| crystal | space group | system | functional | computed energy band gap [eV] |
|---|---|---|---|---|
| monoclinic IrPdNi2Si2Ge2 | Pm | +1.5% biaxial strain in the (001) plane | LDA | 0.00 |